| Crystal | Space group | Case | Method | Remark | Result |
|---|---|---|---|---|---|
| hexagonal SrCaAu2As2 | P-62m | - | r²SCAN+rVV10 | - | formation enthalpy -0.9 eV atom⁻¹ |
| hexagonal BaO | P6_3/mmc | - | r²SCAN | - | volume per atom 25 A^3/atom |
| tetragonal LiAlTe2 | I-42d | - | HSE06 | - | calculated smallest valence-to-conduction band separation at the same k-point 3.08 eV |
| monoclinic Cu2AsF | P2_1 | - | r²SCAN+rVV10 | - | volume per atom 15 A^3/atom |
| trigonal Nb6Mn6ZnGaSi4 | P3 | - | r²SCAN | - | volumetric mass density 7.00 g/cm^3; decomposition energy ΔE_d (compound minus competing phases) 37 meV per atom; cohesive energy (E_coh) 4.95 eV atom⁻¹; electronic DOS g(E_F) 0.36 per eV per atom |
| tetragonal Mn2Ni2GeTe | I-42d | - | r²SCAN | - | bulk modulus K 113 GPa |
| ZnGeSb2 | Pna21 | - | r²SCAN+rVV10 | - | volume per atom 28 A^3/atom |
| trigonal MgScN | P3m1 | - | r²SCAN | - | formation enthalpy -1.1 eV atom⁻¹ |
| tetragonal Sc2W | P4/nmm | - | r²SCAN | the magnetic order is undecided | largest atom-resolved magnetic moment 0.61 μB; saturation magnetisation μ_0M_s 0.30 T; abs((N_↑ − N_↓)/(N_↑ + N_↓)) at E_F 33 %; min(E_non-FM) − E_FM 0.0 meV per magnetic atom |
| triclinic PtSiO4 | P-1 | - | r²SCAN | - | calculated smallest valence-to-conduction band separation at the same k-point 2.22 eV |
| tetragonal YCu3Sb3 | P4/nmm | - | r²SCAN+rVV10 | - | volume per atom 20 A^3/atom |
| ZnAl2TaS6 | P21/c | - | r²SCAN+rVV10 | - | net magnetic moment μ 0.0 μ_B/atom |
| cubic B4AsP3 | P-43m | - | derived from diffusion Monte Carlo on cohesion (with LDA's fixed nodes) and from the RPA on formation and cohesion (on r²SCAN's orbitals) | - | cohesive-energy deficit in the random-phase approximation (RPA) 0.24 eV atom⁻¹ |
| orthorhombic Tc2MnB | Cmcm | double counting: fixed, kelvin: 600 | PBEsol+DMFT at 600 K with a fixed double counting | - | smaller of the magnetic-ion shares of the valence and conduction band edge states in DMFT, taken as 0 when no gap exists or a wide band sets it 0.00 % |
| orthorhombic BePN2 | Aea2 | - | r²SCAN | - | net magnetic moment μ 0.0 μ_B/atom |
| monoclinic Cu3GeO5 | P2/m | - | r²SCAN | - | volumetric mass density 6.16 g/cm^3; decomposition energy ΔE_d (compound minus competing phases) 50 meV per atom; cohesive energy (E_coh) 4.38 eV atom⁻¹ |
| orthorhombic YNiSn | Pnma | - | r²SCAN | - | bulk modulus K 97 GPa |
| rhombohedral SrCdInBi2 | R-3m | (0001) surface plane | r²SCAN | - | work function φ 3.9 eV |
| InTa3N6 | Ibca | - | r²SCAN | - | volume per atom 12 A^3/atom |
| orthorhombic TaFeAs2 | Pnma | - | r²SCAN+rVV10 | - | largest atom-resolved magnetic moment 2.45 μB; saturation magnetisation μ_0M_s 0.42 T; abs((N_↑ − N_↓)/(N_↑ + N_↓)) at E_F 5 %; min(E_non-FM) − E_FM 18 meV per magnetic atom |
| tetragonal Sc2RhIr11Sn2B2 | P4/mmm | - | HSE06 | - | calculated E_g 0.0 eV |
| Mg4Si | I4/mmm | - | r²SCAN | - | formation enthalpy 0.2 eV atom⁻¹ |
| triclinic Mg3O2(SeO3) | P-1 | - | r²SCAN+rVV10 | - | volumetric mass density 3.36 g/cm^3; decomposition energy ΔE_d (compound minus competing phases) 185 meV per atom; cohesive energy (E_coh) 4.67 eV atom⁻¹ |
| orthorhombic HfCrSn2 | Cmcm | - | r²SCAN | - | formation enthalpy 0.0 eV atom⁻¹ |